[LAK on r2SCAN geometries] In2O3 (amorphous), O atom (bonded to 3 In; 3.33 Å from the defect) at interstitial H (charge -1; as H on metal; nearest metals In at 1.8 Å, In at 2.0 Å, In at 2.8 Å, In at 3.2 Å and In at 3.3 Å) (remark: such values missed their lab check; a learned potential made the glass; usually not the lowest form at this charge): C_Q (e²qQ/h) of ¹⁷O = 4.62 MHz
[RPBE//rev-vdW-DF2] reaction Mo((CH3)3CN)(N(CH3)2)* → Mo((CH3)3CN)* + N(CH3)2* on Mo/N-terminated β-Mo2N(001) (remark: this method puts whole depositions too far uphill; the program warned about an electronic state): reaction energy E_rxn, non-interacting separate adsorbates = 1.15 eV
[r2SCAN + one-dimensional multiphonon theory with HSE06 coupling] β-Si3N4, Nb_Si defect, net spin 0 μB at charge -3 and 1 μB at charge -4, in a metastable form at charge -3 (remark: one charge is never the lowest (negative U); an unsure charge correction; the repulsion is overstated; such values missed their lab check badly, and real capture can be far faster): direct multiphonon electron capture cross-section at 300 K, charge state -3 = 4.1e-23 cm²
[optB88-vdW//r2SCAN+rVV10] bare Ru(0001), reaction [C2H5O]* + MoCl5 → Cl* + [C2H5O]MoCl4 at a full inhibitor layer of ethanol (bound by EtOH → C2H5O* + ½ H2; 5.7 per nm²), 1.57 nm² cell (remark: not checked against measurements; a lower path may exist; from a constrained structure, not a true saddle; the products lie above the transition state; the top may be a constrained point on the way into the layer): transition-state energy relative to the separated reactants = -0.74 eV